Within harmonic transition-state theory on optB88-vdW//rev-vdW-DF2, the AlH(CH3)2Cl* + TiCl3* ⟶ Al(CH3)2Cl* + TiHCl3* step at the Al-terminated γ-TiAl (110) slab (remark: the same calculation in rev-vdW-DF2 missed its lab check on barriers; a bond is so stretched that an adsorbate may be little more than its pieces; the barrier may be far too high, as the path may not begin at the reactant's lowest pose; the path may not begin at the reactant's pose; no saddle, as the path falls straight to the products) is found to have a log10(kf/s⁻¹) at 200 °C, per site at unit coverages of 7.8, a log10(kf/s⁻¹) at 300 °C, per site at unit coverages of 8.7 and a log10(kf/s⁻¹) at 400 °C, per site at unit coverages of 9.3. Within r²SCAN+rVV10//rev-vdW-DF2, the surface dissociation step CH3C(CH)OH* + * → CH3C(CH)O* + H* on Al/Co-terminated CoAl(110) (remark: the same calculation in rev-vdW-DF2 missed its lab check; the slab's lower magnetic state isn't used) is found to have a barrier height from the adsorbed reactant to the transition state of 0.47 eV. Within optB88-vdW//rev-vdW-DF2, the reaction AlBrI* → AlI* + Br* on Al-terminated Al3Ta(110) (remark: this method puts whole depositions too far uphill; the surface itself rearranges) is found to have a surface reaction energy ΔE, each adsorbate in its own cell of 0.39 eV. Within transition-state theory on rev-vdW-DF2//r²SCAN+rVV10, the reaction HfCp(NMe2)3 → Hf(C5H5)(NMe2)2* + NMe2* (HfCp(NMe2)3 = (cyclopentadienyl)tris(dimethylamido)hafnium) at a full inhibitor layer of bis(dimethylamino)dimethylsilane (bound by SiMe2(NMe2)2 → SiC4H12N* + C2H6N*; 1.3 per nm²) on W(110) (clean surface) (A = 1.48 nm², P = 10 Pa) (remark: not checked against measurements; an unconfirmed saddle; the inhibitors move aside, over an unknown barrier; with estimated vibrations) is found to have a log10 of the surface reaction rate constant relative to the adsorbed state, k in s⁻¹, T = 250 °C of -19.0. the aqueous equilibrium [SiF2(OH)3]⁻ ⇌ [SiO2F2]²⁻ + H2O + H⁺ was studied in ωB97M-V/C-PCM//B3LYP-D4 with no outer waters and a literature proton hydration energy (remark: the same calculation in ωB97M-V/SMD missed its lab check), where its pK_a at 25 °C equals 30.0. Within LAK on r²SCAN geometries, an O atom (bonded to 2 In and 2 Zn; 2.77 Å from the defect) at an O vacancy holding two H (charge 0; as two H on metals; the missing O was bonded to 2 In and 2 Zn; nearest metals Zn at 2.1 Å, In at 2.2 Å, Zn at 2.6 Å, In at 3.2 Å and Ga at 3.4 Å) in amorphous InGaZnO4 of low density (5.24 g/cm³) (remark: such values missed their lab check; a learned potential made the glass; includes a lasting rearrangement of the glass) is found to have a C_Q(¹⁷O) of 2.32 MHz. Ruddlesden-Popper Ca2ZrO4 ((001) film at -2% biaxial strain, space group Pbca) was studied in DD-PBE0 on r²SCAN+rVV10 geometries (remark: not checked against measurements), where its calculated band gap equals 6.44 eV. An argon interstitial in α-silicon nitride was studied in DD-RSH-CAM (remark: the carriers may be the host's own; a lower state may be missing; this method missed its lab check), where its most positive stable charge state equals 0.00 e. the Ti(CH3NCH2)* → Ti* + CH3NCH2* step on aluminum-terminated Al3Ti(110) was studied in harmonic transition-state theory on RPBE//rev-vdW-DF2, where its 200 °C forward rate constant, log10(k/s⁻¹) equals -3.4, its 300 °C forward rate constant, log10(k/s⁻¹) equals -0.6, its 400 °C forward rate constant, log10(k/s⁻¹) equals 1.4 and its log10 of the reverse rate constant in s⁻¹ at 300 °C, per site at unit coverages equals 11.6. the gas-phase reaction CoBr2 + SiH4 → CoHBr + SiH3Br was studied in PBE0-D3(BJ) (remark: not checked against measurements; the saddle lies below the separated products; oxidative addition wasn't searched), where its Δ‡H (one step, 298 K, from separated reactants) equals 67.2 kJ/mol and its ΔS^‡ of the elementary step at 298 K and 1 bar, vs. separated reactants equals -116 J/(mol K). A Zn atom (bonded to 4 O; 3.99 Å from the defect) at an O vacancy (charge 0; the missing O was bonded to 1 Ga and 3 Zn; nearest metals Zn at 1.5 Å, Ga at 1.7 Å, Zn at 2.0 Å, Zn at 3.1 Å and Zn at 3.2 Å) in amorphous Ga-Zn oxide (Ga:Zn = 1:2) was studied in LAK on r²SCAN geometries (remark: such values missed their lab check; a learned potential made the glass), where its ⁶⁷Zn NMR quadrupolar coupling parameter C_Q equals -33.1 MHz. Within PBEsol (partly with r²SCAN force constants) + T-matrix and Boltzmann transport, germanium-site phosphorus in zinc-blende Ge0.5Si0.5 (ordered structure, +1 charge state, defect concentration 1×10²⁰ cm⁻³, electron-phonon scattering neglected) (remark: the same calculation in r2SCAN missed its lab check on dopants that give free carriers; the real, disordered material conducts heat much less well) is found to have a lattice contribution to thermal conductivity at 300 K including boundary scattering with Lb = 20 nm of 8.12 W/mK, a lattice contribution to thermal conductivity at 300 K including boundary scattering with Lb = 100 nm of 18.7 W/mK and a lattice contribution to thermal conductivity at 300 K including boundary scattering with Lb = 1000 nm of 41.6 W/mK. MoO2Cl2 adsorbed on TiN(111) with a full monolayer of O at the next N lattice sites and 1/3 ML H bonded to the O (intact molecule, surface coverage 1.08 nm^-2) was studied in r²SCAN+rVV10 (remark: not checked against measurements; an idealized termination), where its electronic adsorption energy ΔE_ads, exothermic negative equals -1.23 eV. Within r²SCAN-D4//ωB97X-D3(BJ), neutral loss of AsH3 on electron ionization of gaseous SiCl2(AsH3) (products: SiCl2⁺ + AsH3 + 2 e⁻) (remark: not checked against measurements) is found to have a minimum energy thermochemically required for the reaction at 0 K of 9.59 eV. Within ωB97M-V without VV10//ωB97X-D3(BJ), gaseous In(NH2) (name: amidoindium) (remark: not checked against measurements) is found to have a mean electronic polarisability at zero frequency of 8.62 Å³. Within rev-vdW-DF2//r²SCAN+rVV10, the reaction O-[C4H12NSi]* + Hf(OtBu)4 → O-Hf(OtBu)3* + [C4H12NSi]OtBu (Hf(OtBu)4 = tetrakis(tert-butoxo)hafnium) at a full inhibitor layer of bis(dimethylamino)dimethylsilane (bound by SiMe2(NMe2)2 + H* → SiC4H12N* + C2H7N; 2.1 per nm²), less one molecule per cell, on a-SiO2 with a surface OH coverage of 4.1 per nm² (1.45 nm² supercell) (remark: not checked against measurements; from a constrained structure, not a true saddle; one patch of a glass that a learned potential made; the reference layer relaxed to a lower form; the slab has a lower form) is found to have an apparent activation energy relative to the separated reactants of 1.13 eV.